First-principles data

With r²SCAN, we obtain for a Zn atom (bonded to 5 O; to 4 O without the defect; 2.46 Å from the defect) at interstitial H (charge -1; as a hydroxyl; nearest metals Ga at 2.4 Å, Zn at 2.5 Å, Zn at 2.5 Å, In at 2.6 Å and In at 3.1 Å) in low-density non-crystalline InGaZnO$_{4}$ (mass density 5.24 g/cm³) (remark: not checked against measurements; a learned potential made the glass; metals trap two of the electrons, and in HSE06 such forms are almost never as stable as charge +1; includes a lasting rearrangement of the glass; without the cell's charged background, about 0.2 eV higher per unit of positive charge; with the core hole its sign may differ) a ΔE$_{B}$(Zn 1s, initial state) with respect to the pristine-film Zn average of -0.11 eV and an initial-state contribution to the Zn 1s binding energy shift, referenced to the same atom with no defect present of -0.76 eV.
Calculations on a Zn atom (bonded to 4 O; 3.60 Å from the defect) at an O vacancy holding two H (charge +2; as one H on metal and a hydroxyl; the missing O was bonded to 2 In and 2 Zn; nearest metals In at 2.0 Å, Zn at 2.5 Å, In at 2.8 Å, Zn at 3.1 Å and Zn at 3.5 Å) in amorphous In-Ga-Zn-O (In:Ga:Zn = 1:1:2) with r²SCAN (remark: not checked against measurements; a learned potential made the glass; without the cell's charged background, about 0.2 eV higher per unit of positive charge; with the core hole its sign may differ) yield a ΔE$_{B}$(Zn 1s, initial state) with respect to the pristine-film Zn average of 0.52 eV and an initial-state contribution to the Zn 1s binding energy shift, referenced to the same atom with no defect present of 0.41 eV.
Calculations on a Zn atom (bonded to 4 O; 3.90 Å from the defect) at interstitial H (charge -1; as H on metal; nearest metals Zn at 1.6 Å, Zn at 1.7 Å, In at 2.7 Å, In at 3.4 Å and Ga at 3.6 Å) in amorphous In-Ga-Zn-O (In:Ga:Zn = 5:1:6) with r²SCAN (remark: not checked against measurements; a learned potential made the glass; usually not the lowest form at this charge; includes a lasting rearrangement of the glass; without the cell's charged background, about 0.2 eV higher per unit of positive charge; with the core hole its sign may differ) yield a ΔE$_{B}$(Zn 1s, initial state) with respect to the pristine-film Zn average of -0.38 eV and an initial-state contribution to the Zn 1s binding energy shift, referenced to the same atom with no defect present of -0.17 eV.
With r²SCAN, we obtain for a Zn atom (bonded to 4 O; 3.71 Å from the defect) at an O vacancy holding one H (charge -1; as H on metal; the missing O was bonded to 3 In and 1 Ga; nearest metals Ga at 1.7 Å, In at 2.4 Å, In at 2.6 Å, In at 2.9 Å and In at 3.4 Å) in amorphous In-Ga-Zn-O (In:Ga:Zn = 3:1:1) (remark: not checked against measurements; a learned potential made the glass; it may ionize in a larger cell; metals trap two of the electrons, and in HSE06 such forms are almost never as stable as charge +1; includes a lasting rearrangement of the glass; without the cell's charged background, about 0.2 eV higher per unit of positive charge; with the core hole its sign may differ) a ΔE$_{B}$(Zn 1s, initial state) with respect to the pristine-film Zn average of 0.10 eV and an initial-state contribution to the Zn 1s binding energy shift, referenced to the same atom with no defect present of -0.02 eV.
With r²SCAN, we obtain for a Zn atom (bonded to 3 O and 1 H; to 4 O without the defect; 1.76 Å from the defect) at an O vacancy holding one H (charge -1; as H on metal; the missing O was bonded to 1 Ga and 3 Zn; nearest metals Zn at 1.5 Å, Zn at 1.6 Å, Zn at 1.8 Å, Zn at 2.0 Å and Zn at 3.3 Å) in non-crystalline Ga-Zn oxide of metal composition Ga:Zn = 1:2 (remark: not checked against measurements; a learned potential made the glass; metals trap two of the electrons, and in HSE06 such forms are almost never as stable as charge +1; without the cell's charged background, about 0.2 eV higher per unit of positive charge; with the core hole its sign may differ) a ΔE$_{B}$(Zn 1s, initial state) with respect to the pristine-film Zn average of 0.44 eV and an initial-state contribution to the Zn 1s binding energy shift, referenced to the same atom with no defect present of 0.21 eV.
Calculations on a Zn atom (bonded to 4 O; 2.50 Å from the defect) at interstitial H (charge +1; as a hydroxyl; nearest metals Zn at 2.5 Å, In at 2.6 Å, Zn at 2.6 Å, Zn at 2.6 Å and Zn at 2.6 Å) in non-crystalline In-Zn oxide of metal composition In:Zn = 1:3 with r²SCAN (remark: not checked against measurements; a learned potential made the glass; without the cell's charged background, about 0.2 eV higher per unit of positive charge; with the core hole its sign may differ) yield a ΔE$_{B}$(Zn 1s, initial state) with respect to the pristine-film Zn average of 0.45 eV and an initial-state contribution to the Zn 1s binding energy shift, referenced to the same atom with no defect present of 0.17 eV.
Calculations on a Zn atom (bonded to 4 O; to 5 O without the defect; 2.07 Å from the defect) at an O vacancy holding one H (charge -1; as H on metal; the missing O was bonded to 1 Ga and 2 Zn; nearest metals Zn at 1.6 Å, Zn at 1.7 Å, Zn at 2.1 Å, Zn at 2.2 Å and Zn at 3.3 Å) in amorphous In-Ga-Zn oxide (In:Ga:Zn = 1:1:4) with r²SCAN (remark: not checked against measurements; a learned potential made the glass; it may ionize in a larger cell; metals trap two of the electrons, and in HSE06 such forms are almost never as stable as charge +1; includes a lasting rearrangement of the glass; without the cell's charged background, about 0.2 eV higher per unit of positive charge; with the core hole its sign may differ) yield a ΔE$_{B}$(Zn 1s, initial state) with respect to the pristine-film Zn average of 0.28 eV and an initial-state contribution to the Zn 1s binding energy shift, referenced to the same atom with no defect present of 0.81 eV.
With r²SCAN, we obtain for a Zn atom (neighbours O at 1.87, 1.87 and 2.04 Å; nearest metal Ga at 3.18 Å; 2.24 Å from the defect) at an O vacancy (charge +2; the missing O was bonded to 1 Ga and 3 Zn; nearest metals Zn at 2.2 Å, Zn at 2.4 Å, Ga at 2.7 Å, Zn at 2.9 Å and In at 3.5 Å) in amorphous In-Ga-Zn-O (In:Ga:Zn = 1:2:1) (remark: not checked against measurements; a learned potential made the glass; without the cell's charged background, about 0.2 eV higher per unit of positive charge; with the core hole its sign may differ) a ΔE$_{B}$(Zn 1s, initial state) with respect to the pristine-film Zn average of 1.07 eV and an initial-state contribution to the Zn 1s binding energy shift, referenced to the same atom with no defect present of 1.09 eV.
With r²SCAN, we obtain for a Zn atom (bonded to 4 O; 2.70 Å from the defect) at interstitial H (charge -1; as a hydroxyl; nearest metals Ga at 2.4 Å, Ga at 2.5 Å, Zn at 2.6 Å, Zn at 2.7 Å and In at 2.8 Å) in amorphous In-Ga-Zn-O (In:Ga:Zn = 1:3:2) (remark: not checked against measurements; a learned potential made the glass; metals trap two of the electrons, and in HSE06 such forms are almost never as stable as charge +1; without the cell's charged background, about 0.2 eV higher per unit of positive charge; with the core hole its sign may differ) a ΔE$_{B}$(Zn 1s, initial state) with respect to the pristine-film Zn average of 0.32 eV and an initial-state contribution to the Zn 1s binding energy shift, referenced to the same atom with no defect present of 0.77 eV.
Calculations on a Zn atom (bonded to 4 O; 2.46 Å from the defect) at interstitial H (charge +1; as a hydroxyl; nearest metals Zn at 2.5 Å, In at 2.6 Å, In at 2.6 Å, Zn at 2.6 Å and Zn at 2.9 Å) in non-crystalline In-Zn oxide of metal composition In:Zn = 1:1 with r²SCAN (remark: not checked against measurements; a learned potential made the glass; includes a lasting rearrangement of the glass; without the cell's charged background, about 0.2 eV higher per unit of positive charge; with the core hole its sign may differ) yield a ΔE$_{B}$(Zn 1s, initial state) with respect to the pristine-film Zn average of 0.19 eV and an initial-state contribution to the Zn 1s binding energy shift, referenced to the same atom with no defect present of 0.12 eV.
With r²SCAN, we obtain for a Zn atom (bonded to 4 O; 2.82 Å from the defect) at an O vacancy (charge 0; the missing O was bonded to 4 Zn; nearest metals Zn at 1.7 Å, Zn at 1.9 Å, Zn at 2.1 Å, Zn at 2.8 Å and Zn at 2.9 Å) in non-crystalline In-Zn oxide of metal composition In:Zn = 1:5 (remark: not checked against measurements; a learned potential made the glass; it may ionize in a larger cell; with the core hole its sign may differ) a ΔE$_{B}$(Zn 1s, initial state) with respect to the pristine-film Zn average of 0.23 eV and an initial-state contribution to the Zn 1s binding energy shift, referenced to the same atom with no defect present of 0.29 eV.
With r²SCAN, we obtain for a Zn atom (bonded to 3 O; 2.96 Å from the defect) at interstitial H (charge -1; as a hydroxyl; nearest metals Ga at 2.4 Å, Zn at 2.5 Å, Zn at 2.5 Å, Zn at 2.6 Å and Zn at 3.0 Å) in non-crystalline Ga-Zn oxide of metal composition Ga:Zn = 1:5 (remark: not checked against measurements; a learned potential made the glass; it may ionize in a larger cell; metals trap two of the electrons, and in HSE06 such forms are almost never as stable as charge +1; includes a lasting rearrangement of the glass; without the cell's charged background, about 0.2 eV higher per unit of positive charge; with the core hole its sign may differ) a ΔE$_{B}$(Zn 1s, initial state) with respect to the pristine-film Zn average of 0.78 eV and an initial-state contribution to the Zn 1s binding energy shift, referenced to the same atom with no defect present of 0.23 eV.
With r²SCAN, we obtain for a Zn atom (bonded to 4 O; 3.01 Å from the defect) at interstitial H (charge -1; as H on metal; nearest metals Zn at 1.7 Å, In at 1.9 Å, In at 2.8 Å, Zn at 3.0 Å and Zn at 3.2 Å) in amorphous In-Ga-Zn-O (In:Ga:Zn = 3:1:2) (remark: not checked against measurements; a learned potential made the glass; usually not the lowest form at this charge; includes a lasting rearrangement of the glass; without the cell's charged background, about 0.2 eV higher per unit of positive charge; with the core hole its sign may differ) a ΔE$_{B}$(Zn 1s, initial state) with respect to the pristine-film Zn average of 0.31 eV and an initial-state contribution to the Zn 1s binding energy shift, referenced to the same atom with no defect present of 0.16 eV.
With r²SCAN, we obtain for a Zn atom (bonded to 4 O; 3.54 Å from the defect) at interstitial H (charge -1; as a hydroxyl; nearest metals Ga at 2.3 Å, Zn at 2.5 Å, In at 2.7 Å, In at 2.8 Å and Zn at 2.8 Å) in amorphous In-Ga-Zn-O (In:Ga:Zn = 2:1:1) (remark: not checked against measurements; a learned potential made the glass; it may ionize in a larger cell; metals trap two of the electrons, and in HSE06 such forms are almost never as stable as charge +1; includes a lasting rearrangement of the glass; without the cell's charged background, about 0.2 eV higher per unit of positive charge; with the core hole its sign may differ) a ΔE$_{B}$(Zn 1s, initial state) with respect to the pristine-film Zn average of 0.40 eV and an initial-state contribution to the Zn 1s binding energy shift, referenced to the same atom with no defect present of 0.21 eV.
With r²SCAN, we obtain for a Zn atom (bonded to 5 O; 3.76 Å from the defect) at an O vacancy holding one H (charge -1; as H on metal; the missing O was bonded to 1 In, 1 Ga and 1 Zn; nearest metals Ga at 1.9 Å, Zn at 1.9 Å, In at 2.2 Å, In at 3.5 Å and Ga at 3.5 Å) in amorphous In-Ga-Zn-O (In:Ga:Zn = 2:1:2) (remark: not checked against measurements; a learned potential made the glass; it may ionize in a larger cell; metals trap two of the electrons, and in HSE06 such forms are almost never as stable as charge +1; without the cell's charged background, about 0.2 eV higher per unit of positive charge; with the core hole its sign may differ) a ΔE$_{B}$(Zn 1s, initial state) with respect to the pristine-film Zn average of -0.53 eV and an initial-state contribution to the Zn 1s binding energy shift, referenced to the same atom with no defect present of 0.08 eV.
With r²SCAN, we obtain for a Zn atom (bonded to 4 O; 3.85 Å from the defect) at an O vacancy (charge +2; the missing O was bonded to 1 In, 1 Ga and 1 Zn; nearest metals Zn at 2.1 Å, Ga at 2.4 Å, In at 2.5 Å, In at 3.0 Å and Zn at 3.0 Å) in amorphous In-Ga-Zn-O (In:Ga:Zn = 4:2:3) (remark: not checked against measurements; a learned potential made the glass; without the cell's charged background, about 0.2 eV higher per unit of positive charge; with the core hole its sign may differ) a ΔE$_{B}$(Zn 1s, initial state) with respect to the pristine-film Zn average of 0.26 eV and an initial-state contribution to the Zn 1s binding energy shift, referenced to the same atom with no defect present of 0.33 eV.